Calculated properties

Calculations on ScTe2Tl in R-3m, no. 166 with DFT (PBE) yield a ρ of 6.52 g/cm³, a ΔE vs. competing phases of -45 meV/atom and an E_coh of 3.67 eV per atom.
With r²SCAN+rVV10, we obtain for Cl4Na2Pd in P4/mmm, no. 123 a ρ of 3.03 g/cm³, a ΔE vs. competing phases of 33 meV/atom and an E_coh of 3.21 eV per atom.
Calculations on Ba2NO3Ta in Cmc2_1, no. 36 (non-spin-polarized) with r2SCAN meta-GGA yield a ρ of 7.53 g/cm³ and an E_coh of 6.37 eV per atom.
Calculations on Ca2Lu3P4 in R-3m with r²SCAN+rVV10 yield a ρ of 5.44 g/cm³, a ΔE vs. competing phases of 68 meV/atom, an E_coh of 5.12 eV per atom and a DOS(EF) of 0.21 per eV per atom.
Calculations on La2MoO6 in Ccce, no. 68 with r²SCAN+rVV10 yield a ρ of 5.85 g/cm³, a ΔE vs. competing phases of -51 meV/atom and an E_coh of 6.73 eV per atom.
With r2SCAN meta-GGA, we obtain for alpha-quartz O2Si in P3_121, no. 152 a ρ of 2.63 g/cm³, a ΔE vs. competing phases of -390 meV/atom and an E_coh of 6.47 eV per atom. When it is measured, the density is 2.66 g/cm³ (quartz, amethyst variety) and the cohesive energy is 6.41 eV per atom (α-quartz).
Calculations on Bi2Ca2O7 in Fd-3m, no. 227 with r2SCAN meta-GGA yield a ρ of 6.50 g/cm³, a ΔE vs. competing phases of 20 meV/atom, an E_coh of 4.44 eV per atom and a DOS(EF) of 0.23 per eV per atom.
Calculations on Be2O5Sr3 in P2_1/c, no. 14 with r2SCAN meta-GGA yield a ρ of 4.31 g/cm³, a ΔE vs. competing phases of 3 meV/atom and an E_coh of 5.70 eV per atom.
With r²SCAN+rVV10, we obtain for zinc-blende GaSb in F-43m, no. 216 a ρ of 5.59 g/cm³, a ΔE vs. competing phases of -206 meV/atom and an E_coh of 3.12 eV per atom. In the lab, GaSb (F-43m) shows a density of 5.61 g/cm³ (cubic) and a cohesive energy of 2.96 eV per atom (heats of formation).
Calculations on IrTi2V in Fm-3m, no. 225 with DFT (PBE) yield a ρ of 9.35 g/cm³, a ΔE vs. competing phases of 1 meV/atom, an E_coh of 6.37 eV per atom and a DOS(EF) of 0.91 per eV per atom.
With r2SCAN meta-GGA, we obtain for CaBeH4 in I41/a a ρ of 1.58 g/cm³, a ΔE vs. competing phases of 39 meV/atom and an E_coh of 2.96 eV per atom.
Calculations on O2Os in I4/m, no. 87 with r2SCAN meta-GGA yield a ρ of 10.79 g/cm³, a ΔE vs. competing phases of 106 meV/atom and an E_coh of 5.54 eV per atom. In the lab, O2Os (P42/mnm) shows a cohesive energy of 5.47 eV per atom (heats of formation). In the lab, O2Os (tetragonal, P42/mnm) shows a density of 11.37 g/cm³ (294 K).
With r²SCAN+U, we obtain for NaCo5O6 in P1 a ρ of 4.67 g/cm³ and a ΔE vs. competing phases of 53 meV/atom.
With r²SCAN+D4, we obtain for ClH2IO5 in Cm, no. 8 a ρ of 3.04 g/cm³ and a ΔE vs. competing phases of 240 meV/atom.
With DFT (PBE), we obtain for Dy3Au3Sb4 in I-43d a ρ of 10.61 g/cm³ and a ΔE vs. competing phases of -52 meV/atom.
Calculations on AgBiCs2F6 in Fm-3m, no. 225 with r²SCAN+rVV10 yield a ρ of 5.78 g/cm³ and an E_coh of 3.78 eV per atom.
Calculations on BiFe3Li2O8 in R-3m, no. 166 with r²SCAN+U yield a ρ of 5.38 g/cm³.
Calculations on BaCl3Cs in Imma, no. 74 with DFT (PBE) yield a ρ of 3.02 g/cm³, a ΔE vs. competing phases of 25 meV/atom and an E_coh of 3.74 eV per atom.
Calculations on Ba2LiNiO4 in I-4, no. 82 with r²SCAN+U yield a ρ of 5.54 g/cm³ and a ΔE vs. competing phases of 137 meV/atom.
Calculations on CsMnS4V in I-4, no. 82 with r2SCAN meta-GGA yield a ρ of 3.04 g/cm³, a ΔE vs. competing phases of 9 meV/atom and an E_coh of 4.08 eV per atom.
With r2SCAN meta-GGA, we obtain for HfOsGe in Pnma a ρ of 14.79 g/cm³, a ΔE vs. competing phases of 40 meV/atom and an E_coh of 6.75 eV per atom.
With r2SCAN meta-GGA, we obtain for AuCsCu2F8 in C2/m, no. 12 a ρ of 5.61 g/cm³, a ΔE vs. competing phases of 59 meV/atom and an E_coh of 3.42 eV per atom.
Calculations on Ca4Gd3I17 in P1, no. 1 with r2SCAN meta-GGA yield a ρ of 4.07 g/cm³, a ΔE vs. competing phases of 56 meV/atom and an E_coh of 3.43 eV per atom.
With r2SCAN meta-GGA, we obtain for NaS3Ta in Cmcm, no. 63 a ρ of 5.12 g/cm³ and an E_coh of 4.73 eV per atom.